First-principles data

compound & space group & case & functional & result \\
\hline
TiAlN2 & I41/amd & added Mg atom, an ordered alloy, having taken the site of one Al, which it pushed off & DFT-r2SCAN & QTAIM atomic charge q(Mg) 1.72 e; atomic magnetic moment of magnesium 0 Bohr magnetons; defect relaxation volume 22.9 Å^3; closest Mg-N contact 2.08 Å \\
rock salt magnesium oxide & - & nitrogen-gallium pair (N$_\text{O}$–Ga$_\text{Mg}$), charge 0 & DFT-r2SCAN & ⟨q$_{Bader}$⟩ over 4 Mg atoms at 2.3 Å from the defect centre 1.67 e; ⟨q$_{Bader}$⟩ over 4 O atoms at 2.4 Å from the defect centre -1.61 e; Bader charge on a single O atom at 3.1 Å from the defect centre -1.60 e; Bader charge on a single Mg atom at 3.1 Å from the defect centre 1.67 e; ⟨q$_{Bader}$⟩ over 4 Mg atoms at 3.2 Å from the defect centre 1.67 e \\